Calculated properties

At the PBEsol ΔSCF on r2SCAN+rVV10 geometries level, a Hf atom (in C8H25HfN4; bonded to 4 N, and to 2 O of the surface) of reacted Hf(NMe2)4 (turned into C8H25HfN4 (with H from the slab, on Hf and O)) on amorphous HfO2 with 6.7 OH per nm² (coverage 0.84 per nm²) (remark: not checked against measurements; one small patch, and a learned potential made the glass; other products may be lower; less sure for a transition metal in a compound) shows a ΔBE(Hf 4f7/2) vs. Hf bound to 4 N in Hf(NMe2)4(g) of 0.27 eV.